DFT results

Crystal & Symmetry & System & Theory & Isotropic HFCC for ¹³C [MHz] & Anisotropic ¹³C HFC A$_{aniso}$ (A∥ = A$_{iso}$ + 2A_aniso) [MHz] & Integrated spin magnetization in the atom's Voronoi volume [electrons] \\
\hline
4H-SiC & P6$_3$mc, hexagonal & carbon self-interstitial paired with a scandium substitutional on silicon (C$_{i}$–Sc$_{Si}$), 4H polytype, charge -2, spin 1/2, on the quasi-cubic site of Si, about Cs symmetry, nucleus: C with 1 C at 1.39 Å, 2 Si at 1.73 to 1.86 Å and 1 Sc at 2.11 Å, part of the defect and with the most spin, mean of 2 alike & DD-PBE0 on HSE06 geometries & 12.5 & 23.8 & 0.255 \\
diamond (C) & - & substitutional magnesium dopant paired with a substitutional beryllium dopant (Mg$_{C}$–Be$_{C}$), charge -1, spin 1/2, about Cs symmetry, nucleus: C with 4 C at 1.50 to 1.55 Å, 1.5 Å from the atom with the most spin, mean of 2 alike & DD-PBE0 on HSE06 geometries & -11.5 & 2.11 & 0.006 \\